Simulation summary

- the reaction Mo(N(CH3)2)4(g) + 2 CH3CH(CH3)OH(g) → Mo(s) + 2 CH3C(CH3)O(g) + 4 HN(CH3)2(g): ωB97M-V with measured sublimation enthalpies (remark: this method missed its lab check) change in enthalpy on reaction, ΔH, at 298 K -1.22 eV
- alpha-cristobalite SiO2(101) with 4.9 surface Si-H sites/nm², in-plane cell area 1.63 nm²: r²SCAN+rVV10 vacuum-aligned highest occupied level of the slab -8.14 eV, LUMO energy of the slab relative to the vacuum level -0.74 eV
- amorphous In-Ga-Zn oxide (In:Ga:Zn = 1:3:6), In atom (neighbours O at 2.14, 2.17, 2.17, 2.17, 2.23 and 2.27 Å; nearest metal Zn at 3.01 Å; 7.01 Å from the defect) at an O vacancy (charge +1; the missing O was bonded to 1 In, 1 Ga and 1 Zn; nearest metals In at 2.1 Å, Ga at 2.2 Å, Zn at 2.4 Å, Zn at 3.2 Å and Ga at 3.2 Å): HSE06 on r²SCAN geometries (remark: a learned potential made the glass; it may ionize in a larger cell; this form is never the stable one in HSE06) site-projected s spin magnetisation (PAW sphere) 0.002 electrons, α minus β p-electron population in the atom's PAW sphere 0.000 electrons, d-orbital spin population in the atom's PAW sphere 0.000 electrons
- low-density a-InGaZnO4 (ρ = 4.75 g/cm³), O atom (neighbours Ga at 1.86 Å (which has 4 O), Ga at 1.87 Å (3 O), Ga at 1.94 Å (4 O); 3.0 Å from the defect) at an O vacancy (charge +1; the missing O was bonded to 1 Ga and 2 Zn; nearest metals Ga at 1.8 Å, Zn at 2.6 Å, Zn at 2.8 Å, In at 3.0 Å and Ga at 3.7 Å): HSE06 on r²SCAN geometries (remark: not checked against measurements; a learned potential made the glass; this form is never the stable one in HSE06) ¹⁷O a_iso -45.4 MHz, smallest-magnitude principal component of the oxygen-17 hyperfine interaction -33.8 MHz, intermediate-magnitude principal value of the ¹⁷O hyperfine tensor -34.2 MHz, principal ¹⁷O HFCC (largest in magnitude) -68.1 MHz
- 4H-SiC, Rh_i defect, M_tot = 2 μ_B at q = +1, M_tot = 1 μ_B at q = 0, metastable state at q = +1: HISS (remark: this method missed its lab check) ε(0/+) − E_v 1.19 eV, E_c − ε(0/+) 2.49 eV
- Si (Fd-3m), ordered alloy with Se on 1 of 16 Si sites, Si15Se (F-43m), uncharged cell, stretched in the [111] direction with all other strains free to relax: RPBE true tensile stress at 1% strain 1.09 GPa, true tensile stress at 2.5% strain 2.77 GPa, true tensile stress at 5% strain 5.66 GPa, true tensile stress at 7.5% strain 8.38 GPa, true tensile stress at 10% strain 10.6 GPa, true tensile stress at 12.5% strain 12.2 GPa
- ionizing electron–CuCl(C2H4) collision in the gas phase that yields the CuCl cation, a neutral C2H4 fragment and 2 free electrons: r²SCAN-D4//ωB97X-D3(BJ) (remark: not checked against measurements) thermochemical threshold at 0 K 11.87 eV
- bare Ru(0001), reaction AlMe3 → AlMe2* + Me* (AlMe3 = trimethylaluminium) at a full inhibitor layer of butanethiol (bound by BuSH → C4H9S* + ½ H2; 5.7 per nm²), 1.57 nm² cell: r²SCAN+rVV10 (remark: the inhibitors move aside, over an unknown barrier) d_TS(Al–C), reacting atoms 2.53 Å, d_TS(Al–Ru), reacting atoms 2.49 Å, d_TS(C–Ru), reacting atoms 2.17 Å
- conversion of Al(N(CH3)2)2 and TiCl4 into Al(N(CH3)2)2Cl and TiCl3 (all adsorbed) on the aluminum-terminated (110) face of Al3Ti: r²SCAN+rVV10//rev-vdW-DF2 (remark: the same calculation in rev-vdW-DF2 missed its lab check) transition-state energy relative to the separately adsorbed reactants 0.79 eV
- Al4Ca (I4/mmm): RPBE + defect scattering theory (remark: not checked against measurements) residual resistivity per at.% excess Al in the dilute limit, with Ca vacancies as the compensating defect 6.31 uOhm cm
- pristine Cu2O(111), ordered monolayer of the carboxylic acid C7H5F9O2 (R-COOH → RCOO* + H*, R = 1H,1H,2H,2H-perfluorohexyl, H* on a surface anion), areal density 2.15 nm⁻², 2-molecule supercell: rev-vdW-DF2 (remark: not checked against measurements; a non-stoichiometric surface may be more stable; protons moved, so the layer isn't quite the equation's product; includes a rearrangement of the surface) energy of reaction per attached molecule starting from the unfunctionalised substrate and the gas (negative if downhill) -1.95 eV, area-normalised energy of reaction between the uncoated substrate and the vapour (negative when exothermic) -4.2 eV/nm²
- pristine α-Al2O3(0001), F atom (bonded to C, and to Al of the surface) of intact adsorbed CF4, adsorbate coverage of 0.73 per nm²: HSE06 ΔSCF on r²SCAN+rVV10 geometries (remark: its lab check passed, but had no case like this) binding energy E_b of the fluorine 1s level with respect to the vacuum level of the surface without adsorbates (calibrated to one measured line) 695.23 eV
- monoclinic HfO2, Ru_i defect, charge +3, spin 1/2, about Ci symmetry, nucleus: Hf with 7 O at 2.03 to 2.22 Å, 3.83 Å from the atom with the most spin, mean of 2 alike: HSE06 Voronoi spin population of the atom 0.003 electrons, d-orbital spin population in the atom's PAW sphere 0.003 electrons
- the reaction TiBr4* + AlCl3* → AlBrCl3* + TiBr3* on Al-terminated γ-TiAl(110): optB88-vdW//rev-vdW-DF2 (remark: this method puts whole depositions too far uphill) reaction energy with each species adsorbed separately 0.62 eV
- In single atom on freestanding 1H-MoS2 (monolayer) with a 21.8° tilt grain boundary of 5-7 dislocation cores and S-S bonds, adatom at its binding site: r²SCAN+rVV10 (remark: this method missed its lab check) out-of-plane distance from the center plane of the sheet 3.76 Å
- capacitor at V = 0 (film: wurtzite GaN (0001), both electrodes: IrO2 (101) with O termination), 8 cation planes thick, rutile IrO2 strained to fit the film, single domain, at the interface that the polarization points away from: r²SCAN+rVV10 (remark: not checked against measurements; the electrode is strained by up to 5.6%; an interface reacted) interplanar distance from the film's interfacial cation layer to the nearest electrode plane 1.95 Å, intralayer buckling of the electrode's 1st layer 0.49 Å, net charge of the nearer electrode half by Bader partitioning, normalised to interface area -0.71 e/nm², Bader atomic charge averaged over the film's outermost N atoms -1.16 e, maximum N–cation rumpling at the film's termination (positive for N outward) 0.96 Å
- interstitial H near the interface of amorphous SiO2 on amorphous InGaZnO4, 3.5 Å into the amorphous InGaZnO4 from interface 1, bonded to 1 O at charge +1, bonded to 1 Ga at charge -1: HISS (remark: one site in one model; shallow levels aren't counted) thermodynamically stable charge state for all Fermi levels in the gap of amorphous InGaZnO4 1 e